DFT results

| crystal | system | theory | remark | result |
|---|---|---|---|---|
| SiH3SiH2SiH2* → SiH3SiH2* + SiH2* on Si-terminated tetragonal WSi2(112) | - | optB88-vdW//rev-vdW-DF2 | the same calculation in rev-vdW-DF2 missed its lab check | activation energy from the adsorbed reactant 0.74 eV |
| reaction MoH2Cp2* → MoH2(cyclo[CCHCHCHCH])(Cp)* + H* on Mo(110) precovered with 11.4 H per nm² | surface cell area 1.75 nm² | RPBE//rev-vdW-DF2 | an adsorbed state may be short-lived; the barrier may be far too high, as the path may not begin at the reactant's lowest pose | activation energy from the adsorbed reactant 0.85 eV |
| reaction Rh(acac)(CO)2* → Rh(CO)2* + acac* on Si-terminated MnP-type RhSi(011) (axes b < a < c) | acac: acetylacetonate | rev-vdW-DF2 | this method missed its lab check | activation energy from the adsorbed reactant 0.10 eV; apparent activation energy relative to the gas-phase reactant -2.81 eV |
| reaction Ta(HI)N* → TaN* + HI* on N-terminated ε-TaN(10-11) | - | RPBE//rev-vdW-DF2 | the saddle is mainly another motion than the bond's breaking; further bonds break past the saddle | activation energy from the adsorbed reactant 0.52 eV |
| reaction O2* → 2 O* on Si-terminated hexagonal MoSi2(10-11) | - | RPBE//rev-vdW-DF2 | it probably has a faster way to split | activation energy from the adsorbed reactant 0.02 eV; apparent activation energy relative to the gas-phase reactant -2.20 eV |
| reaction RuO(dmpd)* → RuO* + dmpd* on Ru(10-11) | dmpd: 2,4-dimethylpentadienyl | RPBE//rev-vdW-DF2 | - | activation energy from the adsorbed reactant 0.72 eV |
| the reaction CH3CH(CH3)CH3* → CH3C(CH3)CH3* + H* on Mo/N-terminated β-Mo2N(001) | - | optB88-vdW//rev-vdW-DF2 | the same calculation in rev-vdW-DF2 missed its lab check | activation energy from the adsorbed reactant 0.92 eV; apparent activation energy relative to the gas-phase reactant 0.29 eV |
| SiH2OCH(CH2N(CH3)2)(CH3)* → dmap* + SiH2* on Cu(111) | dmap: 1-dimethylamino-2-propoxide | rev-vdW-DF2 | this method missed its lab check | activation energy from the adsorbed reactant 1.10 eV |
| HCOOH* → CHOH* + O* on Rh(211) | - | optB88-vdW//rev-vdW-DF2 | the same calculation in rev-vdW-DF2 missed its lab check | activation energy from the adsorbed reactant 0.90 eV; apparent activation energy relative to the gas-phase reactant -0.12 eV |
| ring-opening reaction of cyclo[CH(O)CHCHCHCH]* to adsorbed CHCHCHCHCHO over Ni(111) | - | optB88-vdW//rev-vdW-DF2 | the same calculation in rev-vdW-DF2 missed its lab check | activation energy from the adsorbed reactant 0.66 eV |
| CNH* dissociation into NH* and C* on the Si-terminated Mo3Si(110) surface | - | RPBE//rev-vdW-DF2 | - | activation energy from the adsorbed reactant 1.58 eV |
| AlH2(N(CH3)2)* decomposition to AlH2* and N(CH3)2* over W(110) | - | RPBE//rev-vdW-DF2 | - | activation energy from the adsorbed reactant 0.44 eV; apparent activation energy relative to the gas-phase reactant -1.82 eV |
| CHCNH2(ads) → CCNH2(ads) + H(ads) on NiSi(111) with mixed Ni/Si termination | - | optB88-vdW//rev-vdW-DF2 | the same calculation in rev-vdW-DF2 missed its lab check | activation energy from the adsorbed reactant 1.90 eV; apparent activation energy relative to the gas-phase reactant -1.25 eV |
| Ti(NH3)Br4(ads) → TiBr4(ads) + NH3(ads) on mixed-terminated (N/Ti) TiN(100) | - | optB88-vdW//rev-vdW-DF2 | the same calculation in rev-vdW-DF2 missed its lab check; only an estimate, as no saddle converged | activation energy from the adsorbed reactant 0.82 eV |
| CH3C(CH)OH(ads) → CH3C(CH)O(ads) + H(ads) on Si-terminated NiSi2(111) | - | r²SCAN+rVV10//rev-vdW-DF2 | the same calculation in rev-vdW-DF2 missed its lab check | activation energy from the adsorbed reactant 0.85 eV |
| the reaction cyclo[C(CH2CH3)(SiI3)CHCHCHCH]* → (EtCp)* + SiI3* on Si-terminated CoSi2(111) | - | RPBE//rev-vdW-DF2 | the reactant is unbound in this method, so this means little | activation energy from the adsorbed reactant 1.37 eV |
| the reaction SiF3N(CH3)2* → SiF2N(CH3)2* + F* on Si-terminated C54-TiSi2(111) | - | r²SCAN+rVV10//rev-vdW-DF2 | the same calculation in rev-vdW-DF2 missed its lab check; the saddle is mainly another motion than the bond's breaking | activation energy from the adsorbed reactant 0.84 eV; apparent activation energy relative to the gas-phase reactant 0.29 eV |
| the reaction CH3CH* → CH2CH* + H* on Co(0001) | - | r²SCAN+rVV10//rev-vdW-DF2 | the same calculation in rev-vdW-DF2 missed its lab check | activation energy from the adsorbed reactant 0.37 eV |
| the reaction SiCl3CH2CHCH2* → SiCl2CH2CHCH2* + Cl* on Co/Si-terminated CoSi(100) | - | optB88-vdW//rev-vdW-DF2 | the same calculation in rev-vdW-DF2 missed its lab check; an adsorbed state has a lower form, perhaps behind a barrier; DFT didn't follow the whole path | activation energy from the adsorbed reactant 0.30 eV |
| SiCl2N(C(CH3)(NCH3))(CH3)* → Me-amd* + SiCl2* on the Ru/Si-terminated (110) surface of CsCl-type RuSi | Me-amd: N,N'-dimethylacetamidinate | rev-vdW-DF2 | this method missed its lab check | activation energy from the adsorbed reactant 0.39 eV |
| reaction SiIN(CH3)2* → SiN(CH3)2* + I* on Si-terminated ZrSi2(021) (axes c < a < b) | - | r²SCAN+rVV10//rev-vdW-DF2 | the same calculation in rev-vdW-DF2 missed its lab check | activation energy from the adsorbed reactant 0.24 eV |
| CH3OH(ads) → CH3O(ads) + H(ads) on Si-terminated TaSi2(10-12) | - | r²SCAN+rVV10//rev-vdW-DF2 | the same calculation in rev-vdW-DF2 missed its lab check; the surface itself rearranges | activation energy from the adsorbed reactant 0.53 eV; apparent activation energy relative to the gas-phase reactant -0.15 eV |
| the reaction CH3CHCHC(CH3)O* → CH3CCHC(CH3)O* + H* on Al/Ir-terminated IrAl(110) | - | r²SCAN+rVV10//rev-vdW-DF2 | the same calculation in rev-vdW-DF2 missed its lab check | activation energy from the adsorbed reactant 0.78 eV; apparent activation energy relative to the gas-phase reactant -1.38 eV |
| CH3C(CH)OH* → CH3C(C)OH* + H* on Ir(211) | - | RPBE//rev-vdW-DF2 | - | activation energy from the adsorbed reactant 0.80 eV |